1. Hf3Zr2ScCoBi2 (space group Ama2, #40): MACE-MPA-0 (machine-learned potential) transverse acoustic velocity v_T in polycrystalline form 2.131 km/s, Debye temperature derived from elastic moduli 253.6 K
2. Sc2MnFeCGe2 (space group Cm, #8), (010) slab, 9.2 Å film: GGA-PBEsol electronic DOS in a window of about ±0.2 eV centered on the Fermi energy 0.743 states/eV per atom, spin polarization near the Fermi level -1.52 %, largest local magnetic moment (spin contribution) 2.031 μB